First-principles data

[r²SCAN+rVV10] Sn_2/(2×2)-O/Ru(0001) (θ_O = 0.25 ML, O at hcp sites), most stable structure that is 3D or stands on the surface (remark: the slab's magnetism may be an artefact): shortest Sn-Sn internuclear distance in the cluster = 2.74 Å, nearest-neighbour distance to surface Ru = 2.67 Å, Bader charge transfer from the cluster to the support (positive when the cluster loses electrons) = 0.43 e, ms of the cluster (Hirshfeld, net) = 1.3 μB, adhesion energy of the cluster to the support, without cluster relaxation energy (positive = attractive) = 3.39 eV
[r²SCAN+rVV10] wurtzite Zn0.67Mg0.33O doped with Hf (2.08% of cation sites), charge-compensated by cation vacancies (2.08% of cation sites), fully relaxed Zn30Mg16HfO48 supercell, one special quasi-random structure (remark: not checked against measurements): stiffened longitudinal acoustic velocity along c = 6.03 km s⁻¹
[B2GP-PLYP-D3(BJ)//ωB97X-D3(BJ)] gaseous Si(OtBu)3, name: tris(tert-butoxo)silicon (remark: not checked against measurements): vertical IE = 6.81 eV, ionization energy (adiabatic) = 5.26 eV, vertical electron affinity (VEA) = 0.13 eV, adiabatic electron affinity (EA_a) = 1.16 eV, vertical photodetachment energy of the anion = 2.04 eV
[G0W0@r²SCAN + r²SCAN relaxation energies] α-N4Si3, Au(Si) center, Wyckoff position 6c, coordinated by 4 N at an average distance of 1.74 Å (remark: spin-orbit coupling matters here, and is left out; less sure for a partly filled d or f shell; a charge may not be stable; the carriers may be the host's own; the host's gap may be too narrow; a doubtful quasiparticle; not converged with the cell's size; not checked against measurements): (+/2+) thermodynamic transition level above the valence band edge = 0.27 eV
[PBEsol on rescaled r²SCAN geometries (VASP)] Ge (Fd-3m, #227), substitutional Hf on the Ge site at the (111) extrinsic stacking fault, defect charge of 0 (remark: not checked against measurements): segregation energy at the site closest to the fault plane (negative = bound) = -0.107 eV, minimum segregation energy among sites near the fault, negative if attractive = -0.160 eV
[DFT (PBEsol)] 2H-AlN, Au(Al) center, defect charge of -2 (remark: from a small supercell, whose images affect the defect strongly): d(Au–N) to the closest N atom = 2.19 Å, Au–N distance (2nd to 4th nearest N atoms) = 2.25 Å
[LC-ωPBE-D3(BJ)/SMD//B3LYP-D4] cleavage of the Zn–O bond in the Zn(OH)(H2O)2–OSn(OH)3 cluster (a model of In, Ga, Zn or Sn oxide, e.g. IGZO or ITO) by aqueous HF2⁻, 1 M etchant, 3 more waters treated explicitly, bond from the metal to the incoming group forms first (remark: this method missed its lab check; includes the metal's uptake of water; the metal may hold too few waters; forms with a further bridge, which can be much lower, were left out): G(product complex) − G(separated reactants) at 25 °C = -89.0 kJ mol⁻¹
[LAK] Ti2GaC MAX phase (P63/mmc), r2SCAN structure: ballistic-limit conductance per cross-sectional area, current crossing the (0001) plane = 0.190 ×10¹⁵ S/m², ballistic-limit conductance per cross-sectional area, current crossing the (10-10) plane = 0.542 ×10¹⁵ S/m², ballistic-limit conductance per cross-sectional area, current crossing the (11-20) plane = 0.519 ×10¹⁵ S/m², ballistic-limit conductance per cross-sectional area, current crossing the (10-11) plane = 0.536 ×10¹⁵ S/m²
[rev-vdW-DF2] the reaction Co(CH2CHCH2)(CO)3* → Co(CH2CHCH2)(CO)2* + CO* on Co/Si-terminated CoSi(100) precovered with 3.8 CO per nm², 1.56 nm² cell (remark: this method missed its lab check on clean surfaces' barriers; the barrier may be too high, as the path starts above the reactants' lowest state; an earlier saddle may be higher; the clean surface's value is doubtful; the clean surface's cell may differ in width): TS energy shift, covered minus clean surface, gas-referenced = 0.02 eV
[DFT (r2SCAN)] monoclinic O2Zr (P21/c, #14), Li(Zr) center, most stable configuration of each charge state (remark: a doubtful state; not checked against measurements): (−/0) thermodynamic transition level above the valence band edge = 0.83 eV, pressure dependence of the (0/-1) level above EV, d(ET − EV)/dP = -4 meV/GPa, pressure derivative of the (0/-1) level depth below the conduction-band minimum = 5 meV/GPa
[RPBE on r²SCAN geometries] ZrC (Fm-3m), Cu migration by the vacancy mechanism, on C's site, paired with a vacancy of C (remark: not checked against measurements; activation energies built on it missed their lab check): migration barrier in all three dimensions = 2.81 eV, energy of the highest solute–vacancy exchange transition state above the lowest-energy solute–vacancy pair = 1.44 eV
[r²SCAN with HSE06 band edges] C (Fd-3m), interstitial F, in the growth that favours it most, with chemical potentials relative to the elements of -2.54 eV for F (remark: a lower state may be missing; not checked against measurements): charge-state +1 formation energy (EF at the VB maximum) = 10.56 eV, charge-state 0 formation energy (EF at the VB maximum) = 13.95 eV, defect formation energy at mid-gap = 13.21 eV
[ωB97M-V/SMD//B3LYP-D4] fourth transition state in the aqueous cleavage of the Si-N bond of SiF3-NH2 (a cluster model of silicon nitride) by HF2⁻, 3 further explicit waters, etchant at 1 mol/L, associative path; at this point: Si-N breaks and H transfer: bond order (Wiberg) of the Si–N linkage to the departing fragment = 0.06, intrinsic atomic orbital partial charge on the central silicon atom = 2.04 e, IAO-derived partial atomic charge on the N being displaced = -0.87 e
[r²SCAN+rVV10] 5-layer stack of BN in Ab Ca Ac Ca Ab stacking, site letters run upward through the stack, cations lowercase and anions uppercase (remark: not checked against measurements): mean on-site electrostatic potential of layer 2 with respect to that of layer 1 (layers labeled from the bottom) = -90.9 mV, electron transfer into layer 2 from the underlying layer 1 = 2.96 ×10¹² cm⁻², mean on-site electrostatic potential of layer 3 with respect to that of layer 2 (layers labeled from the bottom) = 1.1 mV, electron transfer into layer 3 from the underlying layer 2 = -0.03 ×10¹² cm⁻², mean on-site electrostatic potential of layer 4 with respect to that of layer 3 (layers labeled from the bottom) = -1.1 mV, electron transfer into layer 4 from the underlying layer 3 = 0.03 ×10¹² cm⁻²
[r²SCAN+rVV10 with PBEsol's Born charges and ε∞] rutile-type TiO2 with 1 substitutional La on the Ti sublattice and 1 interstitial H per 16-formula-unit cell, lowest-energy configuration found, relaxed to zero stress, space group P1, ideal rutile axes with a ≤ b, single domain at 0 K and constant strain (remark: this method missed its lab check; the rutile cell is partly reconstructed; the rutile cell can't hold a distortion that may lower it; seems to include a switch that may be irreversible; the cell is polar, so this may be a frozen ferroelectric's response; undoped rutile TiO2 comes out much too soft): effective dielectric constant along the c axis over a ±1 MV/cm field range = 284, induced polarization P_ind at E = 1 MV/cm (along c, stiffer polarity) = 15.87 μC/cm2, stored energy density U for a 1 MV/cm field in the less polarizable sense of the c axis = 7.21 J/cm³, P(1 MV/cm) − P(0) along c in the softer sense = 34.32 μC/cm2, ESD at 1 MV/cm (along c, softer polarity) = 14.04 J/cm³
[transition-state theory on rev-vdW-DF2//r²SCAN+rVV10] amorphous Al2O3 with 7.2 OH per nm², MoO2Cl2 adsorbed on a full inhibitor layer of (dimethylamino)trimethylsilane (bound by SiMe3(NMe2) + H* → SiC3H9* + C2H7N; 2.7 per nm²), 1.11 nm² cell (remark: not checked against measurements; one patch of a glass that a learned potential made; the slab has a lower form; with estimated vibrations): log10 of the molecular desorption rate constant in s⁻¹ at 250 °C = 12.9